Calculated properties

Crystal  Space group  Method  Remark  Result
Al2GaB2N5  R3m, rhombohedral  LDA  -  hole effective mass (harmonic mean over directions) 0.878 mₑ
CuKTe  Cmcm, orthorhombic  N12  -  hole effective mass (harmonic mean over directions) 1.010 mₑ
ZrHfSiGeO8  I-4m2, tetragonal  LDA  -  hole effective mass (harmonic mean over directions) 2.460 mₑ
NbGaCl6  R-3  GGA-PBEsol  doubtful  hole effective mass (harmonic mean over directions) 0.989 mₑ
Ba2AlTaO6  Fm-3m  r²SCAN+rVV10  doubtful  hole effective mass (harmonic mean over directions) 1.216 mₑ
AuCsCl6  R-3, rhombohedral  r²SCAN+D3(BJ)-ATM  doubtful  hole effective mass (harmonic mean over directions) 4.630 mₑ
CsGeH3  R3m, rhombohedral  HLE17  -  hole effective mass (harmonic mean over directions) 0.540 mₑ
TlScSSe  P-6m2, hexagonal  GGA-PBEsol  -  hole effective mass (harmonic mean over directions) 0.267 mₑ; shear modulus (VRH average) 29.89 GPa; Young's modulus (Voigt–Reuss–Hill average) 75.54 GPa; elastic modulus C11 89.20 GPa; elastic modulus C12 31.06 GPa